## Ga vacancy near the pseudomorphic Al0.25Ga0.75N/GaN(0001) interface, 1.6 Å into the GaN from interface 2, the N face, (000-1), of GaN against Al0.25Ga0.75N, at a site bonded to 4 N
HSE06 results
remark: one site in one model; this method missed its lab check
isotropic N-14 hyperfine coupling constant of the atom with the largest spin density, charge state -2: 38.5 MHz

## amorphous In-Ga-Zn-O (In:Ga:Zn = 1:1:4), Zn atom (bonded to 4 O; 3.35 Å from the defect) at an O vacancy with one H 2.1 Å away (charge -1; as H on metal; the missing O was bonded to 1 Ga and 2 Zn; the metals nearest to the vacant site are Ga at 1.5 Å, Zn at 1.6 Å, Zn at 1.9 Å, Ga at 3.3 Å and Zn at 3.4 Å)
r²SCAN results
remark: not checked against measurements; a learned potential made the glass; it may ionize in a larger cell; metals trap two of the electrons, and in HSE06 such forms are almost never as stable as charge +1; without the cell's charged background, about 0.2 eV higher per unit of positive charge; with the core hole its sign may differ
Zn 1s XPS binding energy shift (initial-state approximation) referenced to the mean of all Zn sites in the defect-free film: 0.24 eV
initial-state chemical shift of the Zn 1s XPS binding energy from the same atom's defect-free value: 0.03 eV

## atomic I adsorbed on Ru(0001) precovered with 2.0 CH2CHCHCH2 per nm², 1.02 nm² cell
r2SCAN+rVV10//rev-vdW-DF2 results
remark: the same calculation in rev-vdW-DF2 missed its lab check on clean surfaces
energy of adsorption (negative = exothermic): -3.87 eV
adsorption energy relative to that on the clean surface (positive = destabilized): 0.03 eV

## gaseous As(NEt2)2(OH)⁺, doublet, cation of: bis(diethylamino)(hydroxy)arsine
ωB97X-D3(BJ) results
length of the shortest bond between central As and ligand N: 1.772 angstrom
longest As–N distance from the central atom to a ligand: 2.008 angstrom
As–O distance: 1.767 angstrom
angle subtended at As by two N atoms: 97 °
minimum N-As-O angle: 89 °
max. bond angle N-As-O: 100 °

## gas-phase reaction e + ZrF4(AsH3) → AsH3⁺ + ZrF4 + 2e
CCSD(T)//ωB97X-D3(BJ) results
remark: not checked against measurements
thermochemical onset at 0 K: 9.98 eV

## acid hydrolysis of the Ti–O bond in the TiO2 cluster model Ti(OH)3-OTi(OH)3 by aqueous H3O⁺, 1 further explicit water, etchant at 1 mol/L, hydrolysis
r2SCAN-D4/SMD//B3LYP-D4 results
remark: this method missed its lab check; includes the metal's uptake of water; the metal may hold too few waters; with so few waters the separated reactants lie too high, so the etchant seems too reactive; forms with a further bridge, which can be much lower, were left out
free energy of the pre-reaction complex with respect to the isolated reactants at 25 °C: -22.8 kJ mol⁻¹
Gibbs free energy of activation for Ti–O bond cleavage at 25 °C relative to the separated reactants: 35.4 kJ mol⁻¹
Gibbs free energy of the product complex relative to the separated reactants at 25 °C: 25.2 kJ mol⁻¹

## initially unpassivated, dimerized silicon (100) in the buckled p(2×2) structure, after adsorbing 10.2 nitrogen atoms per nm², removal of one surface atom as Si(g), 1.18 nm² cell
r2SCAN+rVV10 results
remark: not checked against measurements; a rebuilt layer, which a real surface needn't reach; an upper bound
removal energy at the easiest site found, with any ligands taken from the surface: 3.87 eV

## isolated neutral Re–Ir diatomic system, lowest electronic state found, relative to the separate atoms
scalar-relativistic MP2 results
remark: not checked against measurements; lacks spin-orbit coupling, which matters here; less sure, as one determinant describes the pair poorly
E_int at R = 1.3 Å: 63.01 eV
E_int at R = 2 Å: -3.639 eV

## thermal ALD of TiSi on Si-terminated TiSi(210) (axes b < c < a) from Ti(N(CH3)2)3Cp, then SiH2Cl2, doses: 10 Pa for 2 s then 100 Pa for 10 s, with 5 s purges
a mean-field microkinetic model on optB88-vdW//rev-vdW-DF2 (worse than guessing on published processes) results
remark: this model missed its lab check; the model has no sink for the precursor's carbon, so any that stays limits growth; some by-products' volatility is assumed; no growth of TiSi, with solid SiC favoured; that may be false, as this functional puts deposition too far uphill
net growth per cycle (GPC) of Si at 100 °C: 0.00 atoms/nm²
net growth per cycle (GPC) of Ti at 100 °C: 0.00 atoms/nm²
net growth per cycle (GPC) of Si at 200 °C: 0.00 atoms/nm²
net growth per cycle (GPC) of Ti at 200 °C: 0.00 atoms/nm²
net growth per cycle (GPC) of Si at 300 °C: 0.00 atoms/nm²
net growth per cycle (GPC) of Ti at 300 °C: 0.00 atoms/nm²

## H2O2(ads) → 2 OH(ads) on Mo(110) with 10.7 preadsorbed O atoms per nm², 1.12 nm² cell
optB88-vdW//rev-vdW-DF2 results
remark: the same calculation in rev-vdW-DF2 missed its lab check on clean surfaces' barriers; the layer has a lower arrangement that the search missed; any barrier to entering the layer is left out; no saddle, as the path falls straight to the products; the top lies below the separated reactants or products
apparent activation energy along the proposed path, relative to the reactant in the gas phase: -0.97 eV

## α-Al2O3 (R-3c), Si on Al's site next to Y on Al's site, in its lowest form at each charge
HSE06 results
remark: not checked against measurements
relaxation volume in charge state -1 with the Fermi level at the valence band maximum: 23.6 Å3
Ω_rel for q = -1 with EF at the conduction-band minimum: 15.4 Å3
biaxial strain coefficient of the formation energy ((001) plane, tensile strain positive) in charge state -1, Fermi energy at the valence-band maximum: -717 meV/%
rate of change of formation energy with axial tensile strain, stress applied along [100] only, charge -1, electron chemical potential at the valence band maximum: -251 meV/%

## inward diffusion of F at the Sc-terminated ScSi(010) surface, axes c < a < b, the most weakly bound atom of an adsorbed layer of 5.2 F atoms/nm² (3 per cell), with the others left on the surface, from its most stable site on the surface to that up to 2.15 Å deep
r2SCAN+rVV10 on rescaled rev-vdW-DF2 geometries results
remark: not checked against measurements; a lower route may have been missed; the saddle leads to a state with another adatom moved
overall activation barrier Ea (not ZPE-corrected): 3.10 eV